Simulation summary

With PBEsol ΔSCF on r²SCAN+rVV10 geometries, we obtain for a C atom (in C12H15HfO; bonded to H, 2 C and Hf; one of 8 alike) of the adsorbed product of the step O-Hf(MeCp)2(OMe)* + H2O → O-Hf(MeCp)2(OH)* + MeOH (earlier: Hf(MeCp)2Me(OMe) binds at O-H and loses Me as CH4) on surface-hydroxylated m-HfO$_{2}$($\bar{1}$11) (2.3 OH_t and 2.3 OH_br per nm²) (surface coverage 0.76 nm⁻²) (remark: not checked against measurements; the product may have lower forms) a core-level C 1s binding-energy shift (relative to C bonded to H, 2 C and Hf in gaseous Hf(MeCp)2Me(OMe), a mean over 4 such atoms) of -0.11 eV.
With PBEsol on rescaled r²SCAN geometries, we obtain for a free-standing (101) slab, 1.12 nm thick, of tetragonal CuAl$_{2}$ (space group I4/mcm) (atomic layers: 18, termination: Al on Cu (both surfaces), as-cut outer layer spacing: 0.34 Å, adsorbate: Cl (ordered, top surface), coverage: 4.3 atoms/nm²) (remark: this method missed its lab check on elements' work functions) a (Φ$_{top}$ + Φ$_{bottom}$)/2 of 4.70 eV.
Calculations on MoI$_{4}$(ads) on Si-terminated t-MoSi$_{2}$(112) with preadsorbed Si (16.9 nm⁻²) (in-plane cell area 1.24 nm²) with r²SCAN+rVV10//rev-vdW-DF2 (remark: the same calculation in rev-vdW-DF2 missed its lab check on clean surfaces; the surface itself rearranges; the layer rearranges into a lower form than its reference; the layer has a lower arrangement that the search missed) yield an adsorption energy, with more negative values meaning stronger binding of -3.66 eV.
With HSE06, we obtain for $\mathrm{Bi_{Si}}$-$\mathrm{v_{Si}}$ in diamond cubic Si (space group Fd$\bar{3}$m) (charge 0, spin 1/2, about Cs symmetry, nucleus: Si with 3 Si at 2.34 to 2.36 Å, with the most spin, mean of 2 alike) (remark: the ground state is unsure; may be spin-contaminated; the isotropic part lacks core polarization) a ²⁹Si HFC A$_{xx}$ (principal value of smallest magnitude) of -233 MHz, a middle principal silicon-29 HFC value by magnitude of -234 MHz and a ²⁹Si principal hyperfine coupling constant of largest magnitude of -383 MHz.
Calculations on magnesium impurity atoms dissolved in hexagonal HfB$_{2}$ (space group P6/mmm) (chemical potentials bounded by the elemental phases or spontaneous vacancy formation, competing compounds not considered) with PBEsol on r²SCAN geometries (remark: not checked against measurements; may not be converged with the cell's size; this route is in doubt) yield an equilibrium activation energy for diffusion by the interstitial mechanism, relative to its most stable site (Hf-rich limit) of 10.87 eV and an equilibrium activation energy for diffusion by the interstitial mechanism, relative to its most stable site (B-rich limit) of 14.11 eV.
With r²SCAN+rVV10, we obtain for the reaction Ta-O-H* + SiH(NMe2)3 → Ta-O-SiH(NMe2)2* + HNMe2 (next cycle's ligand exchange; following O-H* + TaCl5 → O-TaCl4* + HCl and then O-TaCl4* + H2O → O-TaCl3(OH)* + HCl and then O-TaCl3(OH)* + H2O → O-TaCl2(OH)2* + HCl and then O-TaCl2(OH)2* + H2O → O-TaCl(OH)3* + HCl and then O-TaCl(OH)3* + H2O → O-Ta(OH)4* + HCl; the grafted Ta is bonded to one O and one OH of the surface) on low-cristobalite SiO$_{2}$(101) carrying 4.9 single (Q³) SiOH groups per 100 Å² (in-plane supercell area of 1.63 nm²) (remark: this method missed its lab check on barriers; a barrierless path may exist; a higher saddle may lie on the way; the saddle covers only a later part of the step) a forward barrier from the adsorbed state of 0.42 eV, a transition-state energy relative to the separated reactants of -0.93 eV and an overall barrier E$_{b}$ (biggest climb from any state to a downstream state, up to and including desorption) of 0.43 eV.
With ωB97X-D3(BJ), we obtain for the TaCl$_{5}$ + GeH$_{4}$ → TaHCl$_{4}$ + GeH$_{3}$Cl ligand-exchange transition state in the gas phase (on the S = 0 spin surface) a breaking tantalum–chlorine bond distance of 2.51 angstrom, a Mayer bond order of the breaking Ta–Cl bond of 0.62, a breaking germanium–hydrogen bond distance of 1.82 angstrom, a Mayer bond order of the breaking Ge–H bond of 0.34, a length of the developing tantalum–hydrogen bond of 1.83 angstrom and a Mayer's bond order for the nascent tantalum-hydrogen bond of 0.54.
Calculations on the reaction Rh(C2H4)2(acac)* → Rh(C2H4)2* + acac* on Rh(100) (acac: acetylacetonate) with RPBE//rev-vdW-DF2 (remark: this method puts whole depositions too far uphill) yield a reaction energy relative to isolated adsorbed species, without coadsorbate interactions of -0.92 eV.